Eu₂Be₂GeO₇ in No. 113 | r2SCAN | mean Bader effective charge QB of Eu: 2.14 e | mean Bader effective charge QB of Be: 1.75 e | mean Bader effective charge QB of Ge: 2.48 e | mean Bader effective charge QB of O: -1.47 e
SrBiAs in No. 11 | r2SCAN+rVV10 | As–As nearest-neighbor distance: 2.57 Å | Bi–Bi nearest-neighbor distance: 3.06 Å | nearest-neighbour Sr–As distance: 3.31 Å
CuAuAl in C2/m | r2SCAN | mean Bader effective charge QB of Cu: -0.03 e | mean Bader effective charge QB of Au: -1.86 e | mean Bader effective charge QB of Al: 1.89 e
Ba₃Ti₂VO₉ in No. 12 | HSE06 | calculated minimum direct band gap: 2.34 eV
ScCoNiSn in No. 216 | HSE06 | calculated energy gap for one spin direction: 0.65 eV
LaIrIn in C2/m | r2SCAN | mean imaginary part of the interband dielectric function from 800 to 2500 nm: 34
CuV2Te2O10 in P-1 | r2SCAN+U | enthalpy of formation: -1.66 eV atom⁻¹
Cs₂(PF₆)F₂ in No. 12 | HSE06 | calculated bandgap energy: 4.39 eV
Rh(SH)S in No. 160 | r2SCAN+rVV10 shifted to the HSE06 gap | calculated absorption edge offset above Eg: 0.21 eV | optical absorption edge at 10 μm⁻¹ (direct transitions only): 2.74 eV | α_dir(589 nm): 0.00 per μm | ideal solar conversion efficiency of a 0.5 micron thick PV cell without phonon-assisted absorption: 12.4 %
Sc₈OsAg₂ in No. 12 | r2SCAN | bulk resistivity times mean free path along the axis where the product is largest: 160 ×10⁻¹⁶ Ω m²
Hf₂ON₂ in No. 12 | r2SCAN | calculated lowest direct bandgap including spin-orbit interaction: 2.45 eV
Ca₂AuGa₇ in No. 115 | r2SCAN | imaginary part of the interband dielectric function at 3 eV: 18 | imaginary part of the interband dielectric function at 5 eV: 5.9
Cs2CeBi2S6 in C2/m | r2SCAN+rVV10 shifted to the HSE06 gap | refractive index at 589 nm normal to the ab plane: 2.39 | refractive index at 589 nm for light polarized along a: 2.80 | refractive index nb at 589 nm: 2.82
CaMo₃(BO₃)₄ in No. 5 | r2SCAN+U | volume per atom: 10.9 Å^3/atom
Rb₂SrCl₄ in No. 55 | r2SCAN+rVV10 | volume per atom: 33.4 Å^3/atom
SrPd₃Al₅ in No. 63 | r2SCAN | average volume of strontium atoms by Bader partitioning: 20.1 Å3 | average volume of palladium atoms by Bader partitioning: 32.8 Å3 | average volume of aluminum atoms by Bader partitioning: 10.2 Å3